{"formula": "Ga2Al2PAs3", "sg": "Pmm2", "xc": "DFT (r2SCAN)", "calculated density [g/cm3]": 4.200, "average nearest-neighbor distance [Å]": 2.426, "length of lattice vector a [Å]": 3.975, "lattice parameter b [Å]": 3.976, "lattice parameter c [Å]": 11.23, "avg. NN distance at the Al site (4 neighbors) [Å]": 2.432}
{"formula": "Ag2ScSi2", "sg": "I4/mmm", "xc": "DFT (r2SCAN)", "calculated density [g/cm3]": 6.045, "average nearest-neighbor distance [Å]": 2.528, "length of lattice vector a [Å]": 4.003, "lattice parameter c [Å]": 10.87, "avg. NN distance at the Ag site (4 neighbors) [Å]": 2.561}
{"formula": "TiTe2S", "sg": "P21/m", "xc": "r2SCAN+D3(BJ)", "calculated density [g/cm3]": 5.857, "average nearest-neighbor distance [Å]": 2.566, "length of lattice vector a [Å]": 5.408, "lattice parameter b [Å]": 3.641, "lattice parameter c [Å]": 9.847, "β (conventional cell) [degrees]": 101.4}
{"formula": "TiSi3O8", "sg": "Cmmm", "xc": "DFT (r2SCAN)", "calculated density [g/cm3]": 4.262, "average nearest-neighbor distance [Å]": 1.790, "length of lattice vector a [Å]": 6.011, "lattice parameter b [Å]": 6.116, "lattice parameter c [Å]": 5.514, "avg. NN distance at the Ti site (6 neighbors) [Å]": 1.923}
{"formula": "SrTeF6", "sg": "Fm-3m", "xc": "hybrid DFT (HSE06)", "calculated density [g/cm3]": 3.013, "average nearest-neighbor distance [Å]": 2.111, "length of lattice vector a [Å]": 8.987, "avg. NN distance at the Sr site (6 neighbors) [Å]": 2.427}
{"formula": "CuSnGe", "sg": "F-43m", "xc": "DFT (r2SCAN)", "calculated density [g/cm3]": 7.223, "average nearest-neighbor distance [Å]": 2.670, "length of lattice vector a [Å]": 6.166, "avg. NN distance at the Cu site (8 neighbors) [Å]": 2.670}
{"formula": "Ni3Ag2As", "sg": "R-3m", "xc": "DFT (r2SCAN)", "calculated density [g/cm3]": 9.587, "average nearest-neighbor distance [Å]": 2.471, "length of lattice vector a [Å]": 5.035, "lattice parameter c [Å]": 11.05, "avg. NN distance at the Ag site (16 neighbors) [Å]": 2.883}
{"formula": "Mg2Ag2Ga2SeS5", "sg": "P1", "xc": "hybrid DFT (HSE06)", "calculated density [g/cm3]": 3.916, "average nearest-neighbor distance [Å]": 2.354, "length of lattice vector a [Å]": 6.922, "lattice parameter b [Å]": 6.931, "lattice parameter c [Å]": 7.014, "average distance between Se and its 4 nearest neighbours [Å]": 2.555}